First-principles data

Compound, System, Functional, Result
two-atom system of uncharged Br and Mo in free space, lowest-energy electronic solution found, scalar-relativistic r2SCAN, energy difference ΔE between the second-lowest and lowest electronic configurations found at a separation of 1.6 Å 0.27 eV; energy difference ΔE between the second-lowest and lowest electronic configurations found at a separation of 1.8 Å 0.79 eV
two-atom system of uncharged Mg and Fe in free space, lowest-energy electronic solution found, scalar-relativistic r2SCAN, energy difference ΔE between the second-lowest and lowest electronic configurations found at a separation of 1.8 Å 0.51 eV; energy difference ΔE between the second-lowest and lowest electronic configurations found at a separation of 2 Å 0.34 eV; energy difference ΔE between the second-lowest and lowest electronic configurations found at a separation of 2.2 Å 0.21 eV; energy difference ΔE between the second-lowest and lowest electronic configurations found at a separation of 2.4 Å 0.11 eV
two-atom system of uncharged Co and La in free space, lowest-energy electronic solution found, scalar-relativistic r2SCAN, energy difference ΔE between the second-lowest and lowest electronic configurations found at a separation of 1.8 Å 0.74 eV; energy difference ΔE between the second-lowest and lowest electronic configurations found at a separation of 2 Å 0.92 eV
two-atom system of uncharged Y and Pb in free space, lowest-energy electronic solution found, scalar-relativistic r2SCAN, energy difference ΔE between the second-lowest and lowest electronic configurations found at a separation of 0.45 Å 0.29 eV; energy difference ΔE between the second-lowest and lowest electronic configurations found at a separation of 0.5 Å 0.12 eV; energy difference ΔE between the second-lowest and lowest electronic configurations found at a separation of 0.6 Å 0.34 eV; energy difference ΔE between the second-lowest and lowest electronic configurations found at a separation of 0.7 Å 0.04 eV; energy difference ΔE between the second-lowest and lowest electronic configurations found at a separation of 0.8 Å 0.59 eV; energy difference ΔE between the second-lowest and lowest electronic configurations found at a separation of 0.9 Å 0.76 eV
two-atom system of uncharged V and Tc in free space, lowest-energy electronic solution found, scalar-relativistic r2SCAN, energy difference ΔE between the second-lowest and lowest electronic configurations found at a separation of 0.3 Å 0.06 eV; energy difference ΔE between the second-lowest and lowest electronic configurations found at a separation of 0.35 Å 0.63 eV; energy difference ΔE between the second-lowest and lowest electronic configurations found at a separation of 0.4 Å 0.67 eV; energy difference ΔE between the second-lowest and lowest electronic configurations found at a separation of 0.45 Å 0.93 eV; energy difference ΔE between the second-lowest and lowest electronic configurations found at a separation of 0.5 Å 0.87 eV; energy difference ΔE between the second-lowest and lowest electronic configurations found at a separation of 0.6 Å 0.10 eV
two-atom system of uncharged Tc and Pt in free space, lowest-energy electronic solution found, scalar-relativistic r2SCAN, energy difference ΔE between the second-lowest and lowest electronic configurations found at a separation of 0.4 Å 0.28 eV; energy difference ΔE between the second-lowest and lowest electronic configurations found at a separation of 0.45 Å 0.32 eV; energy difference ΔE between the second-lowest and lowest electronic configurations found at a separation of 0.5 Å 0.72 eV; energy difference ΔE between the second-lowest and lowest electronic configurations found at a separation of 0.6 Å 0.03 eV; energy difference ΔE between the second-lowest and lowest electronic configurations found at a separation of 0.7 Å 0.10 eV; energy difference ΔE between the second-lowest and lowest electronic configurations found at a separation of 0.8 Å 0.39 eV
an isolated pair of neutral Sc and Ag atoms, lowest electronic state found, scalar-relativistic r2SCAN, energy difference ΔE between the second-lowest and lowest electronic configurations found at a separation of 0.45 Å 0.43 eV; energy difference ΔE between the second-lowest and lowest electronic configurations found at a separation of 0.5 Å 0.33 eV; energy difference ΔE between the second-lowest and lowest electronic configurations found at a separation of 0.6 Å 0.10 eV; energy difference ΔE between the second-lowest and lowest electronic configurations found at a separation of 0.7 Å 0.86 eV; energy difference ΔE between the second-lowest and lowest electronic configurations found at a separation of 1.1 Å 0.61 eV; energy difference ΔE between the second-lowest and lowest electronic configurations found at a separation of 1.2 Å 0.20 eV
an isolated pair of neutral Se and La atoms, lowest electronic state found, scalar-relativistic r2SCAN, energy difference ΔE between the second-lowest and lowest electronic configurations found at a separation of 0.35 Å 0.92 eV; energy difference ΔE between the second-lowest and lowest electronic configurations found at a separation of 0.45 Å 0.14 eV; energy difference ΔE between the second-lowest and lowest electronic configurations found at a separation of 0.5 Å 0.29 eV; energy difference ΔE between the second-lowest and lowest electronic configurations found at a separation of 0.6 Å 0.56 eV; energy difference ΔE between the second-lowest and lowest electronic configurations found at a separation of 0.7 Å 0.43 eV; energy difference ΔE between the second-lowest and lowest electronic configurations found at a separation of 0.8 Å 0.88 eV
two-atom system of uncharged Zn and Ba in free space, lowest-energy electronic solution found, scalar-relativistic r2SCAN, energy difference ΔE between the second-lowest and lowest electronic configurations found at a separation of 1.5 Å 0.97 eV; energy difference ΔE between the second-lowest and lowest electronic configurations found at a separation of 1.6 Å 0.94 eV; energy difference ΔE between the second-lowest and lowest electronic configurations found at a separation of 1.8 Å 0.90 eV; energy difference ΔE between the second-lowest and lowest electronic configurations found at a separation of 2 Å 0.69 eV; energy difference ΔE between the second-lowest and lowest electronic configurations found at a separation of 2.2 Å 0.42 eV; energy difference ΔE between the second-lowest and lowest electronic configurations found at a separation of 2.4 Å 0.16 eV
two-atom system of uncharged Si and Hf in free space, lowest-energy electronic solution found, scalar-relativistic r2SCAN, energy difference ΔE between the second-lowest and lowest electronic configurations found at a separation of 1.1 Å 0.35 eV; energy difference ΔE between the second-lowest and lowest electronic configurations found at a separation of 1.2 Å 0.23 eV; energy difference ΔE between the second-lowest and lowest electronic configurations found at a separation of 1.3 Å 0.08 eV; energy difference ΔE between the second-lowest and lowest electronic configurations found at a separation of 1.4 Å 0.11 eV; energy difference ΔE between the second-lowest and lowest electronic configurations found at a separation of 1.5 Å 0.22 eV; energy difference ΔE between the second-lowest and lowest electronic configurations found at a separation of 1.6 Å 0.01 eV
an isolated pair of neutral S and La atoms, lowest electronic state found, scalar-relativistic r2SCAN, energy difference ΔE between the second-lowest and lowest electronic configurations found at a separation of 1.3 Å 0.16 eV; energy difference ΔE between the second-lowest and lowest electronic configurations found at a separation of 1.4 Å 0.28 eV; energy difference ΔE between the second-lowest and lowest electronic configurations found at a separation of 1.5 Å 0.06 eV; energy difference ΔE between the second-lowest and lowest electronic configurations found at a separation of 1.6 Å 0.38 eV; energy difference ΔE between the second-lowest and lowest electronic configurations found at a separation of 1.8 Å 0.71 eV; energy difference ΔE between the second-lowest and lowest electronic configurations found at a separation of 2 Å 0.70 eV
two-atom system of uncharged Sr and Sb in free space, lowest-energy electronic solution found, scalar-relativistic r2SCAN, energy difference ΔE between the second-lowest and lowest electronic configurations found at a separation of 0.7 Å 0.11 eV; energy difference ΔE between the second-lowest and lowest electronic configurations found at a separation of 0.8 Å 0.72 eV; energy difference ΔE between the second-lowest and lowest electronic configurations found at a separation of 1.2 Å 0.61 eV; energy difference ΔE between the second-lowest and lowest electronic configurations found at a separation of 1.3 Å 0.04 eV; energy difference ΔE between the second-lowest and lowest electronic configurations found at a separation of 1.4 Å 0.47 eV; energy difference ΔE between the second-lowest and lowest electronic configurations found at a separation of 1.5 Å 0.90 eV
two-atom system of uncharged F and Zr in free space, lowest-energy electronic solution found, scalar-relativistic r2SCAN, energy difference ΔE between the second-lowest and lowest electronic configurations found at a separation of 0.5 Å 0.60 eV; energy difference ΔE between the second-lowest and lowest electronic configurations found at a separation of 0.7 Å 0.01 eV; energy difference ΔE between the second-lowest and lowest electronic configurations found at a separation of 0.8 Å 0.76 eV; energy difference ΔE between the second-lowest and lowest electronic configurations found at a separation of 0.9 Å 0.80 eV; energy difference ΔE between the second-lowest and lowest electronic configurations found at a separation of 1 Å 0.75 eV; energy difference ΔE between the second-lowest and lowest electronic configurations found at a separation of 1.1 Å 0.35 eV
two-atom system of uncharged Kr and Hf in free space, lowest-energy electronic solution found, scalar-relativistic r2SCAN, energy difference ΔE between the second-lowest and lowest electronic configurations found at a separation of 0.35 Å 0.99 eV; energy difference ΔE between the second-lowest and lowest electronic configurations found at a separation of 0.4 Å 0.16 eV; energy difference ΔE between the second-lowest and lowest electronic configurations found at a separation of 0.45 Å 0.38 eV; energy difference ΔE between the second-lowest and lowest electronic configurations found at a separation of 0.5 Å 0.03 eV; energy difference ΔE between the second-lowest and lowest electronic configurations found at a separation of 0.6 Å 0.90 eV; energy difference ΔE between the second-lowest and lowest electronic configurations found at a separation of 0.7 Å 0.84 eV
an isolated pair of neutral K and Pd atoms, lowest electronic state found, scalar-relativistic r2SCAN, energy difference ΔE between the second-lowest and lowest electronic configurations found at a separation of 0.25 Å 0.15 eV; energy difference ΔE between the second-lowest and lowest electronic configurations found at a separation of 0.3 Å 0.57 eV; energy difference ΔE between the second-lowest and lowest electronic configurations found at a separation of 0.4 Å 0.16 eV; energy difference ΔE between the second-lowest and lowest electronic configurations found at a separation of 0.5 Å 0.14 eV; energy difference ΔE between the second-lowest and lowest electronic configurations found at a separation of 0.6 Å 0.59 eV
two-atom system of uncharged Kr and Re in free space, lowest-energy electronic solution found, scalar-relativistic r2SCAN, energy difference ΔE between the second-lowest and lowest electronic configurations found at a separation of 1.5 Å 0.54 eV; energy difference ΔE between the second-lowest and lowest electronic configurations found at a separation of 1.6 Å 0.58 eV; energy difference ΔE between the second-lowest and lowest electronic configurations found at a separation of 1.8 Å 0.22 eV; energy difference ΔE between the second-lowest and lowest electronic configurations found at a separation of 2 Å 0.24 eV; energy difference ΔE between the second-lowest and lowest electronic configurations found at a separation of 2.2 Å 0.74 eV; energy difference ΔE between the second-lowest and lowest electronic configurations found at a separation of 2.4 Å 0.78 eV